DFT results

We ran r²SCAN on HfSiTi (P4/nmm, no. 129) (under uniaxial strain of +0.8% in the [110] direction) and found that its electronic DOS in a window of about ±0.2 eV centered on the Fermi energy is 0.791 states/eV per atom, its E$_{strain}$ is 0.705 meV per atom and its axial stress under uniaxial loading (tensile positive) is 1.711 GPa.